| Formula | Symmetry | System | Method | Remark | Result | experimental value |
|---|---|---|---|---|---|---|
| calcium rhodium iridium oxide Ca2RhIrO6 | C2/m, monoclinic | - | r2SCAN | - | theoretical band gap with SOC 0.00 eV | - |
| Cd2Ge2AsP3 | C2 | - | r2SCAN | - | electron DOS mass mde 0.084 mₑ; effective density of states at the conduction band edge at 300 K 6.2e+17 cm^-3; spacing of the two lowest CBs 0.57 eV; effective mass (holes) 0.30 mₑ; hole DOS mass mdh 0.33 mₑ; effective DOS Nv (T = 300 K) 4.8e+18 cm^-3 | - |
| cesium neptunium selenide Cs2NpSe3 | C2/m, monoclinic | - | HSE06 | - | theoretical band gap Eg 2.05 eV | - |
| LaAgSbO | P4/nmm | 121Sb Mössbauer spectrum | r2SCAN | - | Sb Mössbauer isomer shift with respect to InSb 0.11 mm/s; signed quadrupole coupling constant (QCC) of Sb 8.73 mm/s; EFG Vzz (Sb) -19.9 ×10²¹ V/m²; ηQ(Sb) 0.00 | - |
| intermetallic LaCu2In3 | P6/mmm, hexagonal | - | r2SCAN | - | formation energy from the elements -0.33 eV atom⁻¹ | - |
| intermetallic TiCrCo2 | P4/mmm, tetragonal | - | r2SCAN | metallic, and in good metals electrons carry most of the heat | ratio of bulk to shear moduli (K/G) 1.72; longitudinal sound velocity vL 6.66 km s⁻¹; transverse sound velocity 3.81 km s⁻¹; average speed of sound 4.24 km s⁻¹; Debye temperature θD 545 K; minimum lattice thermal conductivity κ_min 1.5 W/m·K | - |
| sodium cobalt fluoride NaCoF3 | Pnma, orthorhombic | - | HSE06 | - | maximum absolute site-projected moment within Co spheres 2.65 μB | ordered moment 3.4 μB (for Co, 4.2 K) |
| LiCrAs2O7 | C2, monoclinic | - | r2SCAN+U | - | mean atomic volume 11.4 A^3/atom | - |
| LiSi2As3 | Cc, monoclinic | - | r2SCAN with spin–orbit coupling | - | SOC-induced valence-band spin splitting 14 meV; valence-band linear Rashba/Dresselhaus spin-splitting coefficient 0.34 eV Å; conduction-band spin splitting 5 meV | - |
| zirconium nitride Zr4N3 | C2/m, monoclinic | - | r2SCAN | - | elastic tensor component C44 144 GPa; elastic tensor component C55 120 GPa; elastic tensor component C66 112 GPa; elastic tensor component C15 1.6 GPa; elastic tensor component C25 13.8 GPa; elastic tensor component C35 -3.0 GPa | - |
| intermetallic Sc5AgGa4 | P4/mmm, tetragonal | - | r2SCAN | - | DOS(EF) 0.61 per eV per atom | - |
| intermetallic Y2Ni3Ga6 | P-62m, hexagonal | - | r2SCAN | - | lightness in the CIE L*a*b* color space 73; CIELAB red-green coordinate a* 11; CIELAB yellow-blue coordinate b* 0.00; CIELAB chroma C* 11 | - |
| intermetallic NiPd2Cu2 | C2/m, monoclinic | - | r2SCAN | - | resistivity–mean free path product along the worst axis 13.4 ×10⁻¹⁶ Ω m²; spin polarization P of the electric current 46 % | - |
| B2 ScRu | - | - | r2SCAN | - | elastic tensor component C11 267 GPa; elastic tensor component C12 94.4 GPa; elastic tensor component C44 43.2 GPa | - |
| C22H34N2Ni2O20 | P-1 | - | r2SCAN+rVV10 | - | Curie-Weiss temperature θCW -0.58 K | - |
| protactinium neptunium oxide Pa4NpO10 | R-3m, rhombohedral | - | HSE06 | - | theoretical band gap Eg 0.39 eV | - |
| tantalum tetratelluride (TaTe4) | P4/mcc, tetragonal | - | r2SCAN+rVV10 | - | reflectivity at 450 nm 43 %; reflectivity at 550 nm 44 %; reflectivity at 633 nm 44 %; reflectivity at 650 nm 43 % | - |
| cesium rubidium potassium hydride Cs4Rb3KH8 | R-3m, rhombohedral | - | r2SCAN+rVV10 | - | Cs 5p electron count per atom (filled states) 6.0; normalized first moment of the occupied Cs 5p projected density of states about the VBM -8.44 eV; Rb 4p electron count per atom (filled states) 6.0; normalized first moment of the occupied Rb 4p projected density of states about the VBM -10.65 eV; K 3p electron count per atom (filled states) 6.0; normalized first moment of the occupied K 3p projected density of states about the VBM -13.44 eV | - |
| Zr3PtGa3 | C2/m | - | r2SCAN | - | imaginary part of the dielectric constant due to interband transitions at 3 eV 13; imaginary part of the dielectric constant due to interband transitions at 5 eV 10 | - |
| intermetallic Sr2Au3Al6 | P-62m, hexagonal | - | r2SCAN | - | real part ε1 of the complex permittivity for 633 nm light -8.9; ε2 at 633 nm 14 | - |
| Cs3Cr2Br9 | P63/mmc | - | r2SCAN+U+rVV10 shifted to the HSE06 gap | - | threshold energy for direct absorption of 1 per micrometer 3.15 eV; theoretical E_onset − Eg 0.19 eV; threshold energy for direct absorption of 10 per micrometer 3.32 eV; direct-transition absorption coefficient α(589 nm) 0.00 per μm; ideal solar conversion efficiency of a 0.5 micron thick PV cell without phonon-assisted absorption 3.0 % | - |
| intermetallic Rh2IrPt9 | P4/mmm, tetragonal | - | r2SCAN | - | mean atomic volume 14.9 A^3/atom | - |
| Cs2Pb(SO4)2 | R-3m, rhombohedral | - | r2SCAN shifted to the HSE06 gap with spin–orbit coupling | - | threshold energy for direct absorption of 1 per micrometer 5.25 eV; theoretical E_onset − Eg 0.24 eV; threshold energy for direct absorption of 10 per micrometer 5.25 eV; direct-transition absorption coefficient α(589 nm) 0.00 per μm; ideal solar conversion efficiency of a 0.5 micron thick PV cell without phonon-assisted absorption 0.0 % | - |
| rhodium(III) oxide(II) | - | - | r2SCAN | - | bandgap pressure coefficient αP 9.9 meV/GPa; theoretical band gap volume deformation potential -2.61 eV; theoretical logarithmic volume derivative of the minimum direct bandgap -2.67 eV; bulk modulus −V(∂P/∂V) 262 GPa | - |